{"compound": "tetragonal scheelite bismuth vanadium tetraoxide", "system": "v_V^×, 24-atom host supercell", "method": "DFT-PBEsol", "total magnetization of the cell [μB]": 0.998, "maximum atom-resolved spin moment [μB]": 0.147}
{"compound": "Co3Sn2S2", "space_group": "R-3m, #166", "system": "Sb_Sn (8-fold site), 12.5% Sb doping", "method": "DFT-PBE", "total magnetization of the cell [μB]": 5.001, "maximum atom-resolved spin moment [μB]": 0.450}
{"compound": "LiGaO2", "space_group": "Pna21", "system": "Mn substituting for Li, 1 in 8", "method": "DFT-PBEsol", "remark": "doubtful: the moment doesn't fit the electron count, so bands are partly filled on this k-mesh", "total magnetization of the cell [μB]": 5.038, "maximum atom-resolved spin moment [μB]": 4.352}
{"compound": "ordered ZnS0.8Se0.2", "space_group": "Cm, #8", "system": "Ga_Zn (site 3 of 5), sublattice concentration 1/15", "method": "PBE+D3(BJ)", "remark": "doubtful: the moment doesn't fit the electron count, so bands are partly filled on this k-mesh", "total magnetization of the cell [μB]": 0.875, "maximum atom-resolved spin moment [μB]": 0.319}